Computed values

[PBE+D3(BJ)] Zr2Br3Cl5 (P1): energy of mixing from ZrCl4 and ZrBr4 in the P2/c structure = 2.685 meV/atom